Calculated properties

At the r²SCAN level, Pt3Pb2Te2 [Pmmn] shows a spectral width of the hyperbolic region of 0.00 eV, a C* of 3.6, a lightness index L* of 72, a CIE a* of 4, a b* of 1 and a minimum plasma energy over polarizations of 2.02 eV.
At the r2SCAN+rVV10 level, ZrCu2Te3 [C2/m] shows a spectral width of the hyperbolic region of 0.00 eV, a C* of 2, a lightness index L* of 69.7, a CIE a* of 0.00, a b* of 2 and an integrated solar absorptance A_sol of an optically flat surface of 61 %.